Calculated properties

first transition state in the aqueous cleavage of the Zn-O bond of Zn(OH)(H2O)2-OSn(OH)3 (a cluster model of an oxide of In, Ga, Zn or Sn, such as IGZO or ITO) by HCl, 3 further explicit waters, etchant at 1 mol/L, its parts already together, a path on which the metal first binds the new group; at this point: Zn-Cl forms by ωB97M-V/SMD//B3LYP-D4 => Zn-O Wiberg bond order (bond to the leaving group) 0.16, IAO net charge q(Zn) of the central atom 1.56 e, intrinsic atomic orbital (IAO) charge of the departing oxygen -0.98 e, Wiberg index of the developing Zn···Cl bond 0.05
first transition state in the aqueous cleavage of the Zn-O bond of Zn(OH)(H2O)2-OZn(OH)(H2O)2 (a cluster model of an oxide of In, Ga, Zn or Sn, such as IGZO or ITO) by H2O2 (keeping its O-O bond), 3 further explicit waters, etchant at 1 mol/L, a path on which the metal first binds the new group; at this point: Zn-O forms and 2 H transfers by ωB97M-V/SMD//B3LYP-D4 => Zn-O Wiberg bond order (bond to the leaving group) 0.16, IAO net charge q(Zn) of the central atom 1.54 e, intrinsic atomic orbital (IAO) charge of the departing oxygen -1.10 e, Wiberg index of the developing Zn···O bond 0.10
intermediate in the aqueous cleavage of the Zn-O bond of Zn(OH)(H2O)2-OZn(OH)(H2O)2 (a cluster model of an oxide of In, Ga, Zn or Sn, such as IGZO or ITO) by H2O2 (keeping its O-O bond), 3 further explicit waters, etchant at 1 mol/L, a path on which the metal first binds the new group; at this point: with the bond whole and a new group other than water on the metal by ωB97M-V/SMD//B3LYP-D4 => Zn-O Wiberg bond order (bond to the leaving group) 0.15, IAO net charge q(Zn) of the central atom 1.53 e, intrinsic atomic orbital (IAO) charge of the departing oxygen -1.11 e
third intermediate in the aqueous cleavage of the Zn-O bond of Zn(OH)(H2O)2-OGa(OH)2(H2O) (a cluster model of an oxide of In, Ga, Zn or Sn, such as IGZO or ITO) by oxalic acid, 3 further explicit waters, etchant at 1 mol/L, a path on which the metal first binds the new group; at this point: with the bond whole and a new group other than water on the metal by ωB97M-V/SMD//B3LYP-D4 => Zn-O Wiberg bond order (bond to the leaving group) 0.12, IAO net charge q(Zn) of the central atom 1.56 e, intrinsic atomic orbital (IAO) charge of the departing oxygen -0.92 e
second transition state in the aqueous cleavage of the Zn-O bond of Zn(OH)(H2O)2-OZn(OH)(H2O)2 (a cluster model of an oxide of In, Ga, Zn or Sn, such as IGZO or ITO) by two HF, 3 further explicit waters, etchant at 1 mol/L, its parts already together, a path on which the metal first binds the new group; at this point: H transfer by ωB97M-V/SMD//B3LYP-D4 => Zn-O Wiberg bond order (bond to the leaving group) 0.16, IAO net charge q(Zn) of the central atom 1.58 e, intrinsic atomic orbital (IAO) charge of the departing oxygen -0.99 e
intermediate in the aqueous cleavage of the Zn-O bond of Zn(OH)(H2O)2-OGa(OH)2(H2O) (a cluster model of an oxide of In, Ga, Zn or Sn, such as IGZO or ITO) by H3PO4, 3 further explicit waters, etchant at 1 mol/L, a path on which the metal first binds the new group; at this point: with the bond whole and a new group other than water on the metal by ωB97M-V/SMD//B3LYP-D4 => Zn-O Wiberg bond order (bond to the leaving group) 0.13, IAO net charge q(Zn) of the central atom 1.58 e, intrinsic atomic orbital (IAO) charge of the departing oxygen -0.95 e
first transition state in the aqueous cleavage of the Zn-O bond of Zn(OH)(H2O)2-OZn(OH)(H2O)2 (a cluster model of an oxide of In, Ga, Zn or Sn, such as IGZO or ITO) by F⁻, 3 further explicit waters, etchant at 1 mol/L, a path on which the metal first binds the new group; at this point: Zn-F forms by ωB97M-V/SMD//B3LYP-D4 => Zn-O Wiberg bond order (bond to the leaving group) 0.19, IAO net charge q(Zn) of the central atom 1.54 e, intrinsic atomic orbital (IAO) charge of the departing oxygen -1.16 e, Wiberg index of the developing Zn···F bond 0.05
first transition state in the aqueous cleavage of the Zn-O bond of Zn(OH)(H2O)2-OZn(OH)(H2O)2 (a cluster model of an oxide of In, Ga, Zn or Sn, such as IGZO or ITO) by H2PO4⁻, 3 further explicit waters, etchant at 1 mol/L, a path on which the metal first binds the new group; at this point: Zn-O forms by ωB97M-V/SMD//B3LYP-D4 => Zn-O Wiberg bond order (bond to the leaving group) 0.19, IAO net charge q(Zn) of the central atom 1.56 e, intrinsic atomic orbital (IAO) charge of the departing oxygen -1.09 e
intermediate in the aqueous cleavage of the Zn-O bond of Zn(OH)(H2O)2-OGa(OH)2(H2O) (a cluster model of an oxide of In, Ga, Zn or Sn, such as IGZO or ITO) by HCl, 3 further explicit waters, etchant at 1 mol/L, its parts already together, a path on which the metal first binds the new group; at this point: with the bond whole and a new group other than water on the metal by ωB97M-V/SMD//B3LYP-D4 => Zn-O Wiberg bond order (bond to the leaving group) 0.15, IAO net charge q(Zn) of the central atom 1.51 e, intrinsic atomic orbital (IAO) charge of the departing oxygen -0.98 e, Wiberg bond index of the newly formed Zn–Cl bond 0.30
second transition state in the aqueous cleavage of the Zn-O bond of Zn(OH)(H2O)2-OZn(OH)(H2O)2 (a cluster model of an oxide of In, Ga, Zn or Sn, such as IGZO or ITO) by HCl, 3 further explicit waters, etchant at 1 mol/L, its parts already together, a path on which the metal first binds the new group; at this point: Zn-O forms and Zn-O breaks by ωB97M-V/SMD//B3LYP-D4 => Zn-O Wiberg bond order (bond to the leaving group) 0.05, IAO net charge q(Zn) of the central atom 1.51 e, intrinsic atomic orbital (IAO) charge of the departing oxygen -1.10 e, Wiberg index of the developing Zn···O bond 0.12
Zn(OH)(H2O)2-OSn(OH)3 in water, before reaction begins at the bond denoted by the dash by ωB97M-V/SMD//B3LYP-D4 => Zn-O Wiberg bond order (bond to the leaving group) 0.20, IAO net charge q(Zn) of the central atom 1.55 e, intrinsic atomic orbital (IAO) charge of the departing oxygen -1.22 e, energy of the highest occupied molecular orbital -10.259 eV, LUMO energy (may be a diffuse state) -0.176 eV